{"compound": "Sr2TmTaO6", "space_group": "P21/c", "system": "temperature: 300 K", "method": "r²SCAN", "single-grain lattice thermal conductivity κ_l (a axis, 100 nm grain) [W m-1 K-1]": 2.6, "single-grain lattice thermal conductivity κ_l (b axis, 100 nm grain) [W m-1 K-1]": 2.5, "lattice thermal conductivity along the c axis within a single 100 nm grain [W m-1 K-1]": 2.6}
{"compound": "AgMnF6", "space_group": "P-1", "system": "temperature: 300 K", "method": "r2SCAN+U", "single-grain lattice thermal conductivity κ_l (a axis, 100 nm grain) [W m-1 K-1]": 2.8, "single-grain lattice thermal conductivity κ_l (b axis, 100 nm grain) [W m-1 K-1]": 2.2, "lattice thermal conductivity along the c axis within a single 100 nm grain [W m-1 K-1]": 3.0}